HSEsol predicts that a Ca2MgPt2(100) slab in Immm (6.4 Å film) has a density of states within about 0.2 eV of the Fermi energy of 0.359 states/eV per atom. HSE06 predicts that La substituting for Lu (7-fold site) in Lu3TaO7 in C2221 (1 in 12) has a calculated largest energy gap near the Fermi level of 5.040 eV and a calculated E_gap (HOMO-LUMO) of 5.040 eV. In the lab, SnO (P4/nmm) shows an ionisation energy of 4.65 eV (film, p-type, measured in air, photoelectron spectroscopy in air). sX-LDA predicts that a tin monoxide(010) slab in P2_12_12_1 (10.9 Å film) has an IP of 5.32 eV. HSE06 predicts that Ruddlesden-Popper Rb3Cd2Cl7 has a unit cell dimension a of 5.260 Å, a unit cell dimension c of 26.61 Å, a ρ of 3.290 g/cm^3, a mean nearest-neighbour (NN) spacing of 2.805 Å and a smallest interatomic separation of 2.564 Å. HSE06 predicts that Cd3Hg2S4Te in Imm2 has a calculated band-gap energy of 0.71 eV. HSE06 predicts that K2LaO6At in Fm-3m has an E_f of -1.67 eV/atom. r²SCAN gives Mg4Zn3Cd3Se8Te2 in Cm (remark: doubtful: it includes the strain energy of another functional's geometry) an E_f of -0.95 eV/atom. r²SCAN+SOC gives the (110) surface of TiAgAl2 in P4mm (4.2 Å film) a work function φ of 4.12 eV. PET-OMat-S (machine-learned potential) predicts that Rh2Cu5 in C2/c has a lowest optical-branch frequency at the BZ center (negative for an imaginary mode) of 91.46 1/cm. GGA-PBEsol gives a neutral Ca vacancy defect (Vac_Ca) in CaFe2Al3 in Cmcm (24-atom cell) an average outward breathing displacement of the defect's nearest neighbours of -0.055 Å and a maximum host-atom displacement of 0.378 Å. r²SCAN gives an In2CuAu3Sn3(11-20) slab in P3m1 (9.2 Å film) a surface energy of 0.54 J m⁻². optB86b-vdW predicts that a HfTi4MoN6(100) slab in C2/m (13.6 Å film) has a density of states within about 0.2 eV of the Fermi energy of 0.399 states/eV per atom. When undoped ZrS2 (C6, P-3m1) is measured, the band gap is 1.68 eV (indirect). TASK gives an Y dopant on a Zr site (Y_Zr) in zirconium disulfide in P6_3mc (1 in 8) a calculated largest energy gap near the Fermi level of 1.582 eV and a calculated E_gap (HOMO-LUMO) of 0.000 eV. r²SCAN predicts that a Bi dopant on a Sb site (Bi_Sb) (site 2 of 2) in In2PSb in P1 (1 in 9) has a unit cell dimension a of 6.230 Å, a unit-cell edge length b of 7.607 Å, a unit cell dimension c of 8.830 Å, a mean dopant–neighbour distance over the 4 closest atoms of 2.882 Å and a per-atom volume change ΔV/V0 of 0.450 %. HSE06+D3 gives a sheet of WMoSSe3 in Pmc21 (1 layer) an energy of cleavage of 0.36 J m⁻². MACE-MPA-0 (machine-learned potential) gives a neutral B-on-Sb antisite in B4PAs2Sb in R3m (32-atom cell, from the pure elements) a formation enthalpy of 0.23 eV. PET-OMat-S (machine-learned potential) predicts that a neutral Mg-on-Al antisite (site 2 of 3) in Mg5Al9 in R-3m (56-atom cell, Mg-rich) has a formation enthalpy of 0.03 eV. GGA-PBEsol predicts that HgAsP in R3m has a C33 of 16.02 GPa, a C44 of 4.62 GPa and a VRH Poisson's ratio of 0.277. r²SCAN predicts that a MoPtNi2(100) slab in I-4m2 (5.4 Å film) has a mean nearest-neighbour (NN) spacing of 2.521 Å, a z_max − z_min of the slab's atomic positions of 3.570 Å and a smallest interatomic separation of 2.501 Å. r²SCAN predicts that a neutral F vacancy (next to 1 Ca, 8 F, 1 Na and 2 Y) in NaCaYF6 in P3 (27-atom cell) has a total spin magnetic moment of the cell of 1 Bohr magnetons and a largest local spin magnetic moment μ_spin of 0.170 Bohr magnetons. r²SCAN predicts that a neutral Ga vacancy defect (Vac_Ga) in SrAuZnGa2 in I-4m2 (25-atom cell) has a density of states within about 0.4 eV of the Fermi energy of 0.424 states/eV per atom. AM05 predicts that a Ba dopant on a Na site (Ba_Na) in sodium carbide in Immm (1 in 16) (remark: doubtful: the moment doesn't fit the electron count, so bands are partly filled on this k-mesh) has a total spin magnetic moment of the cell of 0.524 Bohr magnetons and a largest local spin magnetic moment μ_spin of 0.023 Bohr magnetons. r²SCAN gives a Ru6Pt(11-20) slab in R-3m (4.0 Å film) a work function φ of 4.54 eV. GGA-PBEsol predicts that the (001) surface of Co8In in I4/mmm (3.6 Å film) has a density of states within about 0.2 eV of the Fermi energy of 1.131 states/eV per atom, a degree of spin polarisation around EF of -66.26 % and a largest local spin magnetic moment μ_spin of 1.784 Bohr magnetons.